{"compound": "Mg2AgGaSe4", "space_group": "I-42m", "method": "optB88-vdW", "remark": "doubtful: it includes the strain energy of another functional's geometry", "formation energy [eV per atom]": -0.9}
{"compound": "Si6C5Ge", "space_group": "C222, orthorhombic", "system": "neutral Si antisite on the Ge site (Si_Ge), 48-atom supercell, referenced to the pure elements", "method": "SevenNet-0+D3(BJ) (machine-learned potential)", "formation energy [eV]": 0.3}
{"compound": "YSc2In2N5", "space_group": "R3m, rhombohedral", "method": "PBEsol", "formation energy [eV per atom]": -1.1}
{"compound": "La2ScGe2", "system": "(100) film, about 8 Å thick (on the ordered crystal's own axes), with Y for the outermost La", "method": "r²SCAN", "work function [eV]": 3.0}
{"compound": "Ti3Ni4", "space_group": "R-3", "system": "Zr substituting for Ni (8-fold site), 6.25% Zr", "method": "AM05", "density of states within about 0.4 eV of the Fermi level [states/eV per atom]": 0.994}
{"compound": "(10-10)-oriented PtAs surface", "space_group": "P6_3/mmc, hexagonal", "system": "13.4 Å thick layer", "method": "HISS", "computed band gap [eV]": 0.0}
{"compound": "MgIn9Ga2", "space_group": "P4/mmm", "system": "neutral Ar interstitial, 24-atom cell", "method": "HSE06", "density of states within about 0.4 eV of the Fermi level [states/eV per atom]": 0.349}
{"compound": "(001)-oriented Cd3O2Cl2 surface", "space_group": "P2_1/c, monoclinic", "system": "8.9 Å thick layer", "method": "HSE06", "computed band gap [eV]": 3.1}
{"compound": "TiCoSi4", "space_group": "R-3m", "system": "(11-20) surface, 7.2 Å film", "method": "SCAN+rVV10", "density of states within about 0.2 eV of the Fermi level [states/eV per atom]": 0.607}
{"compound": "(11-20)-oriented MnFePdNi surface", "space_group": "P3m1, trigonal", "system": "7.7 Å thick layer", "method": "PBEsol", "remark": "doubtful", "density of states within about 0.2 eV of the Fermi level [states/eV per atom]": 1.290, "spin polarisation near the Fermi level [%]": -10.49, "largest spin moment on one atom [μB]": 3.293}
{"compound": "Ca3Pd", "system": "(010) film, about 10 Å thick, with Ba for the outermost Ca", "method": "r²SCAN", "work function [eV]": 2.2}
{"compound": "V2Se3SH2", "space_group": "Pm, monoclinic", "method": "r2SCAN+D3(BJ)", "formation energy [eV per atom]": -0.6}
{"compound": "RuCuAl4", "space_group": "P4/mmm, tetragonal", "system": "neutral Cu monovacancy (V_Cu), calculated in a cell of 24 atoms", "method": "optB86b-vdW", "density of states within about 0.4 eV of the Fermi level [states/eV per atom]": 0.481}
{"compound": "Cu2ZnAlSe4", "space_group": "I-42m, tetragonal", "system": "Ge substitutional on Al (Ge_Al), substitution level 1/4", "method": "PBEsol", "density of states within about 0.4 eV of the Fermi level [states/eV per atom]": 0.431}
{"compound": "CoNi2Sn4", "space_group": "R-3m, rhombohedral", "system": "Fe substitutional on Ni (Fe_Ni), substitution level 1/8", "method": "HSE12s", "density of states within about 0.4 eV of the Fermi level [states/eV per atom]": 0.327, "spin polarisation near the Fermi level [%]": 2.20, "largest spin moment on one atom [μB]": 3.352}
{"compound": "Ti2WB2", "system": "(100) film, about 9 Å thick (on the ordered crystal's own axes), with Sc for the outermost Ti", "method": "PBEsol", "density of states within about 0.2 eV of the Fermi level [states/eV per atom]": 0.632}